r2SCAN run on yttrium ruthenium arsenide YRu₆As₄ (P6̄m2) finished: interband ε2 at 3 eV = 18, interband ε2 at 5 eV = 10
r2SCAN+U+rVV10 shifted to the HSE06 gap run on potassium thallium manganese chloride KTl₂MnCl₆ (P1̄) finished: principal refractive index at 589 nm (33° from b) = 1.78, 589 nm refractive index for polarization 7° off the c-axis = 2.13, refractive index at 589 nm in a direction 19° from the a axis = 2.30
r2SCAN+rVV10 run on cesium lead protactinium telluride Cs₃Pb₂PaTe₆ (C2/m) finished: shortest Pa–Te distance = 3.02 Å, shortest Pb–Te distance = 3.25 Å, shortest Cs–Te distance = 3.75 Å
r2SCAN run on Cs1 N2 O8 V1 (P2₁2₁2₁) finished: electric field gradient Vzz at Cs = -4.47 ×10²¹ V/m², ηQ(Cs) = 0.61, Cs quadrupolar coupling constant CQ (absolute value) = 0.370 MHz, Cs NQR frequency ν_NQR (highest line) = 0.076 MHz, electric field gradient Vzz at V = 7.74 ×10²¹ V/m², ηQ(V) = 0.73
r2SCAN+rVV10 run on H2 O5 Si2 (C2) finished: mean atoms-in-molecules (AIM) charge on H = 0.67 e, mean atoms-in-molecules (AIM) charge on Si = 3.36 e, mean atoms-in-molecules (AIM) charge on O = -1.61 e
r2SCAN+rVV10 run on Hf1 K1 P1 S5 (C2/m) finished: energy separation ΔE to the next valence band = 0.02 eV
r2SCAN run on Hf2Mn3Ge (P63/mmc) finished: mean Bader atomic volume of hafnium = 15.8 Å3, mean Bader atomic volume of manganese = 15.1 Å3, mean Bader atomic volume of germanium = 19.4 Å3
r2SCAN run on Y2Ni3AgGe4 (P-4m2) finished: real relative permittivity (n² − k²) at 633 nm = -2.1, ε″(633 nm) = 12
r2SCAN+U shifted to the HSE06 gap run on Ba2 Fe1 O6 Te1 (C2/m) finished: theoretical optical absorption onset relative to Eg = 0.45 eV, direct absorption onset at α = 10 μm⁻¹ = 4.67 eV, direct absorption coefficient at 589 nm = 0.00 per μm, ideal PCE at 0.5 μm absorber thickness (direct transitions only) = 5.6 %
r2SCAN run on calcium nickel silicide CaNi₃Si₂ (C2/m) finished: interband ε2 at 0.5 eV = 95, interband ε2 at 0.75 eV = 51, interband ε2 at 1 eV = 30, interband ε2 at 1.25 eV = 23, interband ε2 at 1.5 eV = 22, interband ε2 at 2 eV = 13
r2SCAN run on intermetallic Rh₃IrZn₄ (P4/mmm) finished: reflectivity for light of wavelength 450 nm = 49 %, reflectivity for light of wavelength 550 nm = 43 %, reflectivity for light of wavelength 633 nm = 44 %, reflectivity for light of wavelength 650 nm = 47 %
r2SCAN + SOC run on Cl1 F3 Ge1 (P2₁) finished: spin splitting ΔEVB = 15 meV, conduction-band spin splitting = 0.00 meV